Computed values

r²SCAN predicts that RuVNbTa (F$\bar{4}$3m) has a tantalum site moment of -0.10 μB, a niobium site moment of -0.16 μB, a vanadium site moment of 0.90 μB and a ruthenium site moment of 0.09 μB.
r²SCAN gives CrRhIr2 (Amm2) a calculated energy gap including spin-orbit interaction of 0.00 eV.
HSE06 gives orthorhombic CsPbCl3 (Pnma) a calculated direct gap E$_g$^dir of 3.13 eV, a calculated energy gap including spin-orbit interaction of 1.96 eV and a calculated direct band gap with SOC of 1.96 eV.
r²SCAN predicts that GaLa$_3$CaSi$_3$ (Pmm2) (remark: metallic, and in good metals electrons carry most of the heat) has a Pugh's ratio B/G of 1.56, a longitudinal sound velocity of 4.86 km s⁻¹, a transverse elastic wave velocity v$_t$ of 2.86 km s⁻¹, an average sound velocity of 3.17 km s⁻¹, a Debye temp. of 319 K and a minimal lattice thermal conductivity (k$_{min}$) of 0.67 W m⁻¹ K⁻¹.
r²SCAN gives Ga$_3$Au$_2$Mg$_3$ (Cmcm) an absorption cross section per particle volume (C$_{abs}$/V) for a small sphere immersed in water, 400 to 700 nm of 13 μm²/μm³ and an absorption cross section per particle volume (C$_{abs}$/V) for a small sphere immersed in water, 700 to 1350 nm of 3.4 μm²/μm³.
r²SCAN gives CoFe$_3$Y$_2$ (R$\bar{3}$m) an absorption cross section per particle volume (C$_{abs}$/V) for a small sphere immersed in water, 400 to 700 nm of 16 μm²/μm³ and an absorption cross section per particle volume (C$_{abs}$/V) for a small sphere immersed in water, 700 to 1350 nm of 4.0 μm²/μm³.
r²SCAN gives Bi$_2$InPd$_9$ (P4/mmm) an interband contribution to ε$_2$ at 3 eV of 12 and an interband contribution to ε$_2$ at 5 eV of 6.4.
r2SCAN+U+rVV10 shifted to the HSE06 gap predicts that Cr$_2$In$_3$NaCl$_9$ (C2/m) has a n(589 nm) at 44° from the a axis of 1.26, a principal index of refraction at λ = 589 nm with vibration direction 44° from c of 2.12 and a refractive index n$_b$ at 589 nm of 2.19.
r²SCAN gives tetragonal Ru2Si3 (P-4c2) an E$_{hull}$ of 27 meV atom⁻¹, a cohesive energy per atom of 5.92 eV/atom and a D$_{calc}$ of 6.92 g/cm³. Measurements on Ru2Si3 (P-4c2) find a density of 6.96 g/cm³ (tetragonal, 300 K).
r²SCAN predicts that Sr4N2Se (Cmcm) has a m$_e$* (DOS) of 0.32 m_e, an effective density of states at the conduction band edge at 300 K of 4.5e+18 cm⁻³, an energy offset of the second conduction band from the first of 0.54 eV, an effective mass (holes) of 1.4 m_e, a hole density-of-states effective mass of 1.7 m_e and a valence-band effective DOS at 300 K of 5.4e+19 cm⁻³.
r2SCAN+rVV10 gives Ta$_6$ErCsBr$_{18}$ (P$\bar{3}$1c) a ΔE(VB1–VB2) of 0.12 eV.
r²SCAN predicts that YDy$_3$Li$_4$S$_8$ (R$\bar{3}$m) has an average QTAIM charge of Li of 0.91 e, an average QTAIM charge of Dy of 1.95 e, an average QTAIM charge of Y of 2.02 e and an average QTAIM charge of S of -1.44 e.